Calculated properties

When a C atom (in CH3; bonded to 3 H, and to Si of the surface) of reacted AlMe3 (split into C2H6AlF (with F from the slab, on F) and CH3 (on Si)) on F/Si(100)-(2×1) (1 ML, one F per dimer atom) (coverage 0.85 per nm²) is calculated with r2SCAN on r2SCAN+rVV10 geometries (remark: other products may be lower), the ground-state QTAIM charge of C is -0.77 e, the final-state partial charge on C from Bader analysis, including the charge of the core hole is -1.44 e and the increase in the adsorbate's Bader electron population with the core hole (an overestimate of the charge transfer) is 0.29.